{"formula": "Sn_Al substitutional defect at the 180° DW on (11-20) in wz-AlN", "case": "armchair-type IDB, defect with net charge +1e, defect coverage of one per 107 Å², planar wall displacement", "xc": "PBEsol on r2SCAN+rVV10 geometries", "remark": "not checked against measurements", "pristine-wall migration barrier for the same area of wall [eV]": 1.873}
{"formula": "Sr_Hf–V_O pair at the 180° (010) DW in polar o-phase HfO₂ (Pca2_1)", "case": "for a complex in the 0 charge state at (0, 0, 0) and (0.25, -0.25, -0.25) of the nonpolar parent cell, one per 53 Å² of wall, 3-fold oxygen site, tetragonal distortion inverted, polar layers in registry, Pbca-like wall advancing as O moves through the cation plane", "xc": "PBEsol on r2SCAN+rVV10 geometries", "remark": "not checked against measurements", "pristine-wall migration barrier for the same area of wall [eV]": 0.806}
{"formula": "proton bound to O at the 180° domain wall on (100) in tetragonal PbTiO3", "case": "coherently strained on SrTiO₃, defect in the +1 charge state at (0.5, 0, 0.5) of the non-polar reference cell, areal defect density on the wall 1/65 Å⁻², flat-wall migration", "xc": "PBEsol on r2SCAN+rVV10 geometries", "remark": "not checked against measurements", "pristine-wall migration barrier for the same area of wall [eV]": 0.317}
{"formula": "Li_Al substitutional defect at the 180° DW on (11-20) in wz-AlN", "case": "armchair-type IDB, defect with net charge -2e, defect coverage of one per 107 Å², planar wall displacement", "xc": "HSE06 on r2SCAN+rVV10 geometries", "remark": "not checked against measurements", "pristine-wall migration barrier for the same area of wall [eV]": 2.017}
{"formula": "Mg substituting for Li at a (11-20)-oriented 180° domain wall in R3c LiNbO₃", "case": "Y wall, defect charge +1 e, site (0.25, 0.25, 0.25) of the paraelectric rhombohedral parent cell, A_wall = 82 Å² per defect", "xc": "PBEsol on r2SCAN+rVV10 geometries", "remark": "not checked against measurements", "pristine-wall migration barrier for the same area of wall [eV]": 0.172}
{"formula": "polar orthorhombic Pca2₁ HfO₂ with an O vacancy at the 180° domain wall on (100)", "case": "with the tetragonal pattern reversed and the polar layers in register, charge +1, defect at (0.25, 0.75, 0.25) of the non-polar parent's cell, 3-fold O site, one defect per 51 Å² of wall, wall moving with oxygen crossing the cation plane", "xc": "PBEsol on r2SCAN+rVV10 geometries", "remark": "not checked against measurements", "pristine-wall migration barrier for the same area of wall [eV]": 0.103}
{"formula": "Al_Ti at the 180° (100) domain wall in tetragonal BaTiO₃", "case": "coherently strained on SrTiO₃, defect in the -1 charge state at (0.5, 0.5, 0.5) of the non-polar reference cell, areal defect density on the wall 1/65 Å⁻², flat-wall migration", "xc": "r2SCAN on r2SCAN+rVV10 geometries", "remark": "not checked against measurements", "pristine-wall migration barrier for the same area of wall [eV]": 0.312}
{"formula": "Ca in place of Al at the 180° domain wall on (21-30) in wurtzite AlN", "case": "an IDB* with a kink every 2½ cells, whose step moves those kinks, charge -1, one defect per 82 Å² of wall", "xc": "r2SCAN on r2SCAN+rVV10 geometries", "remark": "not checked against measurements", "pristine-wall migration barrier for the same area of wall [eV]": 1.027}